{"formula": "PbCdSn2Te4", "sg": "P2/m", "xc": "r²SCAN", "cell parameter a [Å]": 7.734, "cell parameter along the b axis [Å]": 4.499, "unit cell dimension c [Å]": 7.788}
{"formula": "ZnSc3N", "sg": "Cmcm", "xc": "HSE06", "electronic density of states near the Fermi level (within about 0.2 eV) [states/eV per atom]": 0.605}